trigonal Cs2Br2ClF3 (#156) by DFT-PBEsol -> conduction-band effective mass 1.10 m_0
TiGa2F8 (C2/m) by DFT-r2SCAN (remark: doubtful) -> conduction-band effective mass 3.33 m_0
monoclinic LuYO4 (#8) by DFT-PBEsol (remark: doubtful) -> conduction-band effective mass 4.33 m_0
hexagonal BaBrI (#189) by AM05 -> conduction-band effective mass 0.55 m_0
monoclinic LiH2N (#15), freestanding sheet, 3-layer stack by optB88-vdW -> conduction-band effective mass 0.55 m_0
monoclinic Cd2TaNbO7 (#8) by DFT-r2SCAN -> conduction-band effective mass 0.72 m_0
orthorhombic ordered AgZn2Al0.5Ga0.5O4 (#38) by AK13 -> conduction-band effective mass 0.31 m_0
tetragonal CuAuInAlTe4 (#82) by HLE17 -> conduction-band effective mass 0.07 m_0
SnGe3Se3Te (Cm) by DFT-PBEsol (remark: doubtful: the gap is so narrow that the bands may be inverted) -> conduction-band effective mass 0.17 m_0
orthorhombic NaAu3Co4O8 (#44) by DFT-r2SCAN (remark: doubtful) -> conduction-band effective mass 0.88 m_0
monoclinic K2MgZrSe4 (#10) by DFT-PBEsol (remark: doubtful) -> conduction-band effective mass 0.46 m_0
monoclinic K2SnBr4 (#12) by DFT-PBEsol -> conduction-band effective mass 0.59 m_0
orthorhombic FrAgS (#63) by DFT-PBEsol -> conduction-band effective mass 0.33 m_0
monoclinic Ca4MoW2SeO16 (#3) by HLE17 (remark: doubtful) -> conduction-band effective mass 6.84 m_0
rhombohedral Cs2K2CdP2 (#166) by DFT-PBEsol -> conduction-band effective mass 0.30 m_0
monoclinic ordered In0.75Ga0.25Te0.5Se0.5 (#6) by r2SCAN+D3(BJ) -> conduction-band effective mass 0.13 m_0